First-principles data

According to PBEsol+SOC, tetragonal Ru2CrV (P4/mmm) (remark: doubtful: the cell and its end members may not have kept one structure) has an alloy formation enthalpy from the Pm-3m parent compounds VRu and CrRu of -26.43 meV per atom.